Simulation summary

Zn2WMoN4 [P-6m2, hexagonal]; B3LYP; theoretical min. direct gap 2.712 eV
CdS [I-4m2], on the lattice of MnS; v2-sregTM; theoretical bandgap 1.60 eV; vs lab value: unstrained CdS (greenockite, P63mc): band gap 2.4 eV